Computed values

HSE06+D3 gives Br2ClSi (C2/m) (0.5 GPa) a distance from chlorine to the furthest atom in its first coordination sphere of 2.030 Å and a volume strain εV of -7.563 %.
PBEsol+DMFT gives MnNi2Zn4 (R-3m) a maximum long-time d-shell magnetic moment in the paramagnetic phase of 3.336 μ_B and a maximum instantaneous local moment of a d shell of 3.497 μ_B.
PBEsol gives IrMgRuSn (F-43m) a frequency of the lowest Γ-point optical mode (negative values denote imaginary frequencies) of 149.5 1/cm, an EPC constant λ of 0.109 and a conduction-electron mean free path at room temperature of 33.55 nm.
WC gives NaCuS (P63/mmc) a formation energy of -0.70 eV per atom.
PBEsol gives Cd3Sn2SeTe4 (I4mm) an average DOS within approximately ±0.2 eV of the Fermi level of 0.193 states/eV per atom.
r2SCAN+rVV10 predicts that Ta3NbW2 (P4/mmm) has an average DOS within approximately ±0.2 eV of the Fermi level of 0.922 states/eV per atom.
PBEsol gives TiSi2C3 (P3m1) an elastic modulus C13 of 92.10 GPa, an elastic modulus C33 of 422.9 GPa, an elastic modulus C44 of 32.16 GPa and a Poisson's ratio from the Hill-averaged bulk and shear moduli of 0.323.
PET-OMAD-S (machine-learned potential) predicts that Li4N2Zn (R-3m) has a Voigt–Reuss–Hill shear modulus of 46.57 GPa, a polycrystalline Young's modulus (Hill) of 113.8 GPa, an elastic modulus C11 of 124.4 GPa, an elastic modulus C12 of 26.26 GPa, an elastic modulus C13 of 27.16 GPa and an elastic modulus C33 of 222.7 GPa.
r2SCAN predicts that Ba3Lu2O7 (I4/mmm) has a frequency of the lowest Γ-point optical mode (negative values denote imaginary frequencies) of 59.47 1/cm.
HSE06 gives SrSc2HfO6 (P-3m1) a calculated smallest valence-to-conduction band gap at the same k-point of 4.872 eV.
PBEsol predicts that AlGaO6W (P-31c) has an atomic volume of 9.9 Å^3/atom.
PBEsol gives As3Ca4Cu4Sb (I4mm) (10 GPa) an average DOS within approximately ±0.4 eV of the Fermi level of 0.144 states/eV per atom.
r2SCAN gives CaCo2Si2 (I4/mmm) a volumetric mass density of 4.814 g/cm3, an average nearest-neighbor distance of 2.406 Å and an average bond length from Co to its 4 closest atoms of 2.249 Å.
r2SCAN gives AgAsMg (P4/nmm) (in the unit cell of MgAgSb) an average DOS within approximately ±0.2 eV of the Fermi level of 0.067 states/eV per atom.
HSE06 predicts that O4SbSc (P2_1/c) has a calculated smallest valence-to-conduction band gap at the same k-point of 4.086 eV and a hole effective mass (harmonic mean over directions) of 1.761 mₑ.
SevenNet-l3i5 (machine-learned potential) gives Cs2KNb2O8Y (P3m1) a Voigt–Reuss–Hill shear modulus of 21.55 GPa, a polycrystalline Young's modulus (Hill) of 54.14 GPa, a highest zone-center phonon frequency of the computed cell of 869.4 1/cm, a Poisson's ratio from the Hill-averaged bulk and shear moduli of 0.256, a vL (polycrystal) of 4.016 km/s and a shear sound speed (polycrystalline) of 2.300 km/s.